compound & space group & system & functional & ionization energy [eV] & expt. \\
\hline
zincblende zinc(II) oxide (110) surface & - & 6.5 Å thick film & GGA-PBEsol & 6.03 & ZnO (P63mc): ionisation energy 7.82 eV (photoemission threshold) \\
chalcopyrite silver gallium diselenide (110) surface & I-42d & 4.2 Å thick film & GGA-PBE & 5.98 & - \\